formula; theory; remark; result
O monomer on Ni(111); RPBE; -; "nearest-neighbor Ni distance at the saddle point of the minimum-barrier hop 1.80 Å; perpendicular height at the transition state for the most favourable hop, referenced to the clean surface's highest atom 1.26 Å; q_Bader at the saddle point of the easiest hop -0.86 e; magnitude of the adatom's Hirshfeld spin moment at the transition state of the lowest-barrier hop 0.21 μB"
isolated Mo adatom on Ta(110) whose top layer contains Ni at a fraction of 1/4; DFT-PBEsol; the added element's arrangement is assumed; "d_min(adatom–Ni) at the lowest-energy adsorption site 2.37 Å; adsorption height at the most stable site, measured from the clean surface's topmost atom 1.24 Å; Bader charge at the most stable site -0.35 e; absolute Hirshfeld spin moment of the adatom at its most stable site 0.00 μB"
lone copper adatom on a pseudomorphic Ni monolayer film on Co(0001); RPBE; the added element's arrangement is assumed; "nearest-neighbor Ni distance at the saddle point of the minimum-barrier hop 2.36 Å; perpendicular height at the transition state for the most favourable hop, referenced to the clean surface's highest atom 1.93 Å; q_Bader at the saddle point of the easiest hop 0.04 e; magnitude of the adatom's Hirshfeld spin moment at the transition state of the lowest-barrier hop 0.02 μB"
lone cobalt adatom on a pseudomorphic Ni monolayer film on Ru(0001); DFT-PBEsol; "it's partly embedded in the top layer; the added element's arrangement is assumed"; "d_min(adatom–Ni) at the lowest-energy adsorption site 2.16 Å; adsorption height at the most stable site, measured from the clean surface's topmost atom 0.66 Å; Bader charge at the most stable site 0.10 e; absolute Hirshfeld spin moment of the adatom at its most stable site 1.78 μB"
one Ni adatom on pseudomorphic 2 ML Ni/Cu(100); DFT-PBEsol; the added element's arrangement is assumed; "d_min(adatom–Ni) at the lowest-energy adsorption site 2.30 Å; adsorption height at the most stable site, measured from the clean surface's topmost atom 1.43 Å; Bader charge at the most stable site 0.01 e; absolute Hirshfeld spin moment of the adatom at its most stable site 0.84 μB"
isolated Mo adatom on W(110) whose top layer contains Ni at a fraction of 1/4; r2SCAN+rVV10; the added element's arrangement is assumed; "d_min(adatom–Ni) at the lowest-energy adsorption site 2.34 Å; adsorption height at the most stable site, measured from the clean surface's topmost atom 1.53 Å; Bader charge at the most stable site 0.00 e; absolute Hirshfeld spin moment of the adatom at its most stable site 0.00 μB"
one adsorbed Ru atom on the bare (110) surface of NiAl; r2SCAN+rVV10; -; "nearest-neighbor Ni distance at the saddle point of the minimum-barrier hop 2.28 Å; perpendicular height at the transition state for the most favourable hop, referenced to the clean surface's highest atom 1.67 Å; q_Bader at the saddle point of the easiest hop -0.69 e; magnitude of the adatom's Hirshfeld spin moment at the transition state of the lowest-barrier hop 2.13 μB"